V3Ru2 (C2/m) / DFT (PBEsol) / formation enthalpy: -0.3 eV/atom
PbMn2F6 (P-31m) / r2SCAN meta-GGA / formation enthalpy: -2.8 eV/atom
Be2Pb5S5Se2 (Cm) / r2SCAN meta-GGA / formation enthalpy: -0.7 eV/atom
Ti4CdSiC2 (P-6m2) / r²SCAN+SOC / formation enthalpy: -0.8 eV/atom